Simulation summary

HSE06+D3(BJ) gives a sheet of AuI (C2/m) (4 layers) a theoretical smallest direct gap of 2.293 eV and a directionally averaged hole effective mass (harmonic mean) of 0.262 m0.
HSE03 predicts that the (11-20) surface of RbK2I3 (P-3m1) (12.6 Å film) has a theoretical smallest direct gap of 4.138 eV.
evGW0@PBEsol predicts that a nanosheet of SbS$_2$ (C2/m) (1L nanosheet) has a theoretical smallest direct gap of 2.926 eV.
HSE12 predicts that a (110)-oriented film of CsH$_2$N (thickness: approx. 10 Å, indexing: ordered cell, substitution: Li for outermost H) has a theoretical smallest direct gap of 0.843 eV.
r2SCAN+D3(BJ) predicts that HfSnO$_4$ (P2/c) has a theoretical smallest direct gap of 4.251 eV.
GW (G0W0 from r2SCAN) gives InSbSeTe2 (R-3m) a theoretical smallest direct gap of 0.619 eV.
N12-SX predicts that the (100) face of Mg$_2$SnSiP$_4$ (I$\bar{4}$) (slab thickness = 5.8 Å) has a theoretical smallest direct gap of 1.867 eV.
N12-SX gives Tl$_2$TiO$_3$ (Pnma) (remark: doubtful: the cells may differ in a second way, such as a distortion that only some of them made, so their differences needn't come from the stated change) a theoretical smallest direct gap of 2.375 eV.
WC predicts that BaZnOS (Pca2$_1$) has a theoretical smallest direct gap of 1.813 eV.
HSE06 gives the (100) face of Sn$_2$GeSiO$_8$ (Imm2) (slab thickness = 9.7 Å) a theoretical smallest direct gap of 3.151 eV.
HISS predicts that a nanosheet of Sb$_2$Te$_3$ (P$\bar{3}$m1) (3-layer slab) has a theoretical smallest direct gap of 0.854 eV.
HSE06 predicts that the (11$\bar{2}$0) face of Mg$_2$CdZnO$_4$ (P3m1) (slab thickness = 8.3 Å) has a theoretical smallest direct gap of 2.899 eV.